Simulation summary

Li3LuI6 (space group C2)
functional: r²SCAN+rVV10 shifted to the HSE06 gap
refractive index (589 nm, nearly ⊥ ab plane): 2.10
refractive index for 589 nm light polarised at an angle of 9° to the a-axis: 2.11
refractive index n along [010] at λ = 589 nm: 2.11

Eu2FeSbO6 (space group C2/m)
functional: r²SCAN+U
average Bader charge of Eu: 1.87 e
average Bader charge of Fe: 1.53 e
average Bader charge of Sb: 3.03 e
average Bader charge of O: -1.38 e

La3Ru3Ga (space group Cmcm)
functional: r2SCAN
unscreened intraband plasma energy: 2.91 eV
minimum Drude plasma frequency over polarization directions: 2.27 eV
lowest bulk plasmon energy: 10.94 eV
solar-weighted absorptance of an optically thick sample: 40 %
visible light transmission (VLT) through a 10 nm film: 17 %
energy width ΔE of the hyperbolic window: 0.00 eV

La5Zn4Ga (space group P4/mmm)
functional: r2SCAN
K_0: 50 GPa